rhombohedral CdS (space group R3m) by HSE => theoretical width of the largest electronic gap close to E_F 2.162 eV, theoretical electronic gap between occupied and empty levels 2.162 eV; vs experiment: CdS (greenockite, P63mc): band gap 2.4 eV
cubic LaScZn4 (space group F-43m) by MS0 => density of states within about 0.4 eV of the Fermi energy 0.603 states/eV per atom